Experiment gives LiMgAs (F-43m) at ambient pressure a = 6.21 Å.
Task: estimate the DFT-PBEsol result for Nowotny–Juza LiMgAs (at 10 GPa).
Answer: cell parameter a 5.860 Å, ρ 3.504 g cm⁻³, average nearest-neighbor distance 2.538 Å, distance from arsenic to the closest atom in its first coordination shell 2.538 Å, maximum first-shell As–neighbour separation r$_{max}$ 2.538 Å and ΔV/V -14.02 %

Task: estimate the DFT-PBEsol result for cubic LiI in Pm-3m.
Answer: energy difference ΔE vs. the rock salt (B1) structure 272.0 meV/atom

Q: What does PET-MAD-S 1.6 (machine-learned potential) give for trigonal PdAgSnSb in P3m1?
A: The c$_{44}$ is 18.03 GPa, the Poisson's ratio from the Hill-averaged bulk and shear moduli is 0.415, the aggregate compressional wave velocity V$_{P}$ is 3.223 km/s, the transverse sound velocity v$_{t}$ of the polycrystalline aggregate is 1.226 km/s and the θ$_{D}$ from elastic constants is 147.4 K.

Q: What does DFT-PBEsol give for HfO2 in P3221?
A: The min. optical phonon freq. at Γ (imag. as negative) is 24.28 cm^-1.